Simulation summary

crystal & space group & functional & remark & formation energy [eV/atom] & experiment \\
\hline
BaIBr & Pnma & DFT-r2SCAN & - & -2.50 & - \\
RuSi & Immm & DFT (LDA) & - & -0.61 & RuSi (phase not stated): formation enthalpy -67 kJ/mol (298 K) \\
Au₃In & Pm-3m & DFT (LDA) & - & -0.12 & - \\
ZnGa₂SnAs₄ & I-42m & PET-OMat-S (machine-learned potential) & - & -0.25 & - \\
SrNi₂Zn₃ & P6/mmm & PET-OMat-S (machine-learned potential) & - & -0.25 & - \\
RbLi₂F₃ & Immm & DFT-PBEsol & - & -2.84 & - \\
Ba4SiGe & R-3m & DFT-HSE06 & doubtful: it includes the strain energy of another functional's geometry & -0.44 & - \\
Zn2ScSn & P4/mmm & rSCAN & - & -0.38 & - \\
LuAl & Pm-3m & SCAN+rVV10 & - & -0.41 & - \\
LaCuO₃ & R-3c & r²SCAN+D3(BJ) & - & -2.29 & - \\
Au₂ZnSiTe₄ & I-4 & SCAN & doubtful: it includes the strain energy of another functional's geometry & -0.16 & - \\
Al₃BP₃Sb & P3m1 & DFT-PBEsol & - & -0.09 & - \\